Computed values

At the PBEsol on rescaled r2SCAN geometries (VASP) level, In on Ge's site at the extrinsic stacking fault on (111) in Ge [Fd-3m] (charge 0, with its carrier, as in a heavily doped crystal) (remark: not checked against measurements) shows a ΔE_seg (site adjacent to the fault plane, nearest position, negative = segregation favored) of -0.025 eV and an E_seg at the most stable site near the fault, negative for binding of -0.045 eV.

At the r²SCAN level, Te_Hf at the (0001) I2 stacking fault in hafnium metal (Hf) [#194] (remark: not checked against measurements) shows a ΔE_seg (site adjacent to the fault plane, nearest position, negative = segregation favored) of -0.622 eV.

At the HSE06 on r2SCAN geometries level, Si_Sb at the (111) CTB in gallium(III) antimonide (GaSb) [#216] (a rotation twin, charge -1) (remark: not checked against measurements) shows a dopant segregation energy at the site closest to the fault plane, taken from the side of the polar fault with the lower dopant energy, negative values meaning segregation is favored of 0.036 eV and a dopant segregation energy at the most favorable site near the fault, taken from the side of the polar fault with the lower dopant energy, negative values meaning segregation is favored of 0.000 eV.

At the RPBE on r2SCAN geometries level, Co substituting for Al at the (111) antiphase boundary in scandium trialuminide (Al3Sc) [#221] (with a shift of 1/2[1-10]) (remark: not checked against measurements) shows a ΔE_seg (site adjacent to the fault plane, nearest position, negative = segregation favored) of 0.220 eV and an E_seg at the most stable site near the fault, negative for binding of -0.025 eV.